First-principles data

When scandium indium nitride (Sc5InN6) (C2/m, No. 12) is calculated with PET-OMAD-S (machine-learned potential), the VRH shear modulus G is 135.5 GPa, the Young's modulus (Voigt–Reuss–Hill average) is 330.9 GPa, the Poisson's ratio (Voigt–Reuss–Hill average) is 0.221, the vL (polycrystal) is 8.568 km s⁻¹, the transverse elastic wave velocity in the polycrystal is 5.128 km s⁻¹ and the Debye temperature ΘD from the average sound velocity is 751.1 K.
We ran DFT-PBE on Ga2PAs (P3m1) (on the lattice of In2PAs) and found that its lowest optical phonon frequency at Γ (imaginary shown as negative) is 74.01 1/cm.
Experimentally, HfO2 (PbCl2 type, Pnma) has a bulk modulus of 340 GPa. When rutile HfO2 (P42/mnm) is calculated with MACE-MPA-0 (machine-learned potential), the bulk modulus K is 211 GPa.
We ran GW (G₀W₀@PBE) on hafnium titanium oxide (HfTi3O8) (P-4m2, No. 115) and found that its calculated band-gap energy is 3.71 eV.
When InGaS3 (R3c) (-3% biaxial strain in the (0001) plane) is calculated with SevenNet-l3i5+D3(BJ) (machine-learned potential), the volume per atom is 19.6 Å³/atom.
When Y3ScSi6N8O6 (Cm) is calculated with MACE-MPA-0 (machine-learned potential), the heat of formation is -2.15 eV per atom.
Measurements on unstrained ZnS (zincblende, F-43m) find an electron mass of 0.34 m_e (average mass at zone centre). We ran DFT-PBEsol on cubic ZnS (+0.8% biaxial strain in the (001) plane) and found that its electron band mass is 0.17 mₑ.
When intermetallic CoFePt2Ni4 (Pmmm, No. 47) (+0.8% biaxial strain in the (001) plane) is calculated with DFT-PBE, the calculated band-gap energy is 0.00 eV.
When Ge3Si5 (Pmm2, No. 25) (+4.5% biaxial strain in the (001) plane) is calculated with GFN1-xTB (tight binding), the strain energy Es is 31.06 meV atom⁻¹ and the mean in-plane stress (negative in compression) is 4.552 GPa.
We ran DFT-PBEsol on Ca2NH (P-3m1, No. 164) (-3% uniaxial strain along [0001]) and found that its unit-cell parameter a is 3.468 Å, its length of lattice vector c is 5.894 Å, its ρ_calc is 2.575 g/cc, its average nearest-neighbour interatomic distance is 2.428 Å, its shortest bond length from Ca to its first coordination sphere is 2.365 Å and its maximum distance from Ca to its first-shell neighbors is 2.619 Å.
We ran PW91 on Ti4C3N (Pm-3m, No. 221) and found that its heat of formation is -1.17 eV per atom.
We ran PBE+rVV10L on intermetallic AgCuAu (I4mm, No. 107) (at 16 GPa) and found that its density of states N(E) averaged over approximately EF ± 0.2 eV is 0.285 states/eV per atom and its average Fermi velocity is 10.68 10⁵ m/s.